Calculated properties

Calculations on KLuSnO4 (space group P21/c) with r2SCAN+rVV10 yield a mass density of 6.98 g/cm3, a formation energy with respect to competing phases of 10 meV per atom and an energy of cohesion of 5.54 eV/atom.
With GGA-PBE, we obtain for BaCa2LaSi2 (space group P4/nmm) a mass density of 3.70 g/cm3, a formation energy with respect to competing phases of 104 meV per atom, an energy of cohesion of 3.57 eV/atom and a D(EF) of 0.52 per eV per atom.
With r²SCAN, we obtain for Ba3La4O9 (space group R3) a formation energy from the elements of -3.31 eV/atom.
With r²SCAN, we obtain for scheelite-type cesium perrhenate a cell volume per atom of 21.4 A^3/atom.